Within ωB97M-V/C-PCM//B3LYP-D4, the solution-phase reaction HCl + GeH(OH)(GeH₃)₂ → H₂O + GeHCl(GeH₃)₂ (solvent: water) (1 mol dm⁻³ in pure water, undissociated forms, no explicit solvent) (remark: checked against only a few measurements) is found to have a Gibbs energy of reaction at 25 °C of -51.6 kJ/mol.
Within LAK on r²SCAN geometries, monoclinic β-Ga₂O₃ (C2/m) with 1.67% of the Ga atoms replaced by Zr (6.3×10²⁰ cm⁻³) (uncharged dopants in a regular array, each next to 6 oxygen atoms, r2SCAN lattice as before doping, SOC ignored) (remark: the same calculation in HSE06 missed its lab check) is found to have a calculated change in the band gap on doping (between the host-like band edges) of 0.056 eV.
Within HSE06, a Si dangling bond (backed by two Si and one Ge) with N in place of the Si near the interface of HfO2/SiO2 on Si0.75Ge0.25(001) strained to Si (0.5 Å into the Si0.75Ge0.25 from interface 1, the upper (001) face of Si0.75Ge0.25 against SiO2) (remark: one site in one model; not checked against measurements) is found to have a passivation reaction energy (negative if exothermic) exchanging atoms with N2 molecules and Si (Fermi level at mid-gap of Si0.75Ge0.25) of -0.09 eV.
The In vacancy in bixbyite indium oxide (Ia3̄) (charge +1, spin 1, on the In site with 6 O at a mean 2.19 Å, about C1 symmetry, nucleus: O with 3 In at 2.07 to 2.13 Å, 2.98 Å from the atom with the most spin) was studied in PBEsol on HSE06 geometries (remark: a lower, rearranged state exists; the state is in doubt), where its isotropic ¹⁷O hyperfine coupling a equals -3.86 MHz, its axial ¹⁷O hyperfine coupling b (A∥ = a + 2b) equals -9.38 MHz, its quadrupole coupling eQVzz/h of ¹⁷O equals 3.67 MHz and its net spin on the atom (in its Voronoi cell) equals 0.132 electrons.
the aqueous cleavage of the Sn-O bond of Sn(OH)3-OSn(OH)2CH3 (a cluster model of a tin-oxo resist) by water (+3 explicit H2O, pure H2O, hydrolysis) was studied in PBE0-D3(BJ)/SMD//B3LYP-D4 (remark: this method missed its lab check; includes the metal's uptake of water; the metal may hold too few waters; forms with a further bridge, which can be much lower, were left out), where its Gibbs energy of the reactant complex relative to the separated reactants (25 °C) equals -36.5 kJ/mol, its Gibbs energy of the transition state relative to the separated reactants (Sn-O breaks, 25 °C) equals -1.3 kJ/mol and its Gibbs energy of the product complex relative to the separated reactants (25 °C) equals -8.9 kJ/mol.
Within r2SCAN, an O atom (bonded to 4 Zn at 1.93 to 2.11 Å) in amorphous In-Ga-Zn-O (In:Ga:Zn = 1:1:2) (quenched sample no. 1, free of defects) (remark: such values missed their lab check; a learned potential made the glass) is found to have a quadrupole coupling C_Q of ¹⁷O of 2.10 MHz and a field-gradient asymmetry η of 0.54.
Cl diffusing interstitially in CuAu-type InGaAs₂ (an ordered alloy, path: the lowest for long-range travel within one plane, charge +1) was studied in PBEsol (remark: a rival form or path lies close; not checked against measurements), where its migration volume (positive if pressure raises the barrier) equals -0.3 Å³, its slope of the migration barrier with tensile biaxial strain in the (001) plane equals -49 meV/%, its slope of the migration barrier with tensile strain under uniaxial stress along [100] of the tetragonal cell (minimum over orientations) equals -91 meV/% and its slope of the migration barrier with tensile strain under uniaxial stress along [100] of the tetragonal cell (maximum over orientations) equals 46 meV/%.
Within PBEsol ΔSCF on r²SCAN geometries, a Mo atom (bonded to 1 O at 2.32 Å, 8 Mo at 2.57 to 3.19 Å and 1 Hf at 3.46 Å; in the electrode's outer plane) in a stack of monoclinic HfO2(010) between Mo(110) electrodes (remark: atoms' shifts narrowly missed their lab check; one small model of the interface) is found to have a core-level Mo 3d5/2 binding energy (from the Fermi level, calibrated to one measured line) of 228.04 eV, a core-level Mo 3d binding-energy shift (relative to the mean line inside the electrode) of -0.14 eV, an initial-state part of the Mo 3d shift (relative to the mean line inside the electrode) of -0.01 eV and a final-state (screening) part of the Mo 3d shift (relative to the mean line inside the electrode) of -0.13 eV.